HCOOH adsorbed on Si(100)-(2×1), with one F on each dimer atom, coverage 0.85 per nm², intact by r²SCAN+rVV10 (remark: at best metastable, as a reacted form is lower in r2SCAN+rVV10) -> min. d(H···F), H-bond with the adsorbed molecule's O-H as the donor 1.76 angstrom, largest C-O bond length change upon adsorption -0.029 angstrom, largest O-H bond length change upon adsorption 0.006 angstrom, largest C-H bond length change upon adsorption -0.005 angstrom
dicobalt hexacarbonyl tert-butylacetylene adsorbed on Ge(100)-(2×1), with one OH and one H on each dimer, and every OH on the same side of the row, molecular adsorption, coverage 0.78 nm⁻² by r²SCAN+rVV10 -> smallest H-acceptor separation among surface-donated O-H···O hydrogen bonds 2.03 angstrom, largest Co-C bond length change upon adsorption 0.010 angstrom